Simulation summary

a mean-field microkinetic model on RPBE//rev-vdW-DF2 (worse than guessing on published processes) run on thermal ALD of TiSi2 on Si-terminated C54-TiSi2(111) from TiBr4, then SiH3CH3, doses: 10 Pa for 2 s then 100 Pa for 10 s, with 5 s purges (remark: this model missed its lab check; saturation is unsure, as dense layers rebuild the surface; no growth of TiSi2, with solid C favoured; that may be false, as this functional puts deposition too far uphill; not yet steady) finished: net Si atom uptake per ALD cycle at 100 °C = 0.016 atoms/nm², net Ti atom uptake per ALD cycle at 100 °C = 0.00 atoms/nm²
a mean-field microkinetic model on r2SCAN+rVV10//rev-vdW-DF2 (worse than guessing on published processes) run on thermal ALD, film: WSi2, starting surface: tetragonal WSi2(112), Si-terminated, pulse sequence: W(C6H6)2, Si2H6, doses: 10 Pa for 2 s then 100 Pa for 10 s, with 5 s purges (remark: this model missed its lab check; the model has no sink for the precursor's carbon, so any that stays limits growth; saturation is unsure, as dense layers rebuild the surface; no growth of WSi2, with solid SiC favoured; that may be false, as this functional puts deposition too far uphill; not yet steady; the lack of growth may be false, as a ligand can't leave in the model) finished: net Si atom uptake per ALD cycle at 200 °C = 0.00 atoms/nm², net W atom uptake per ALD cycle at 200 °C = 0.00 atoms/nm²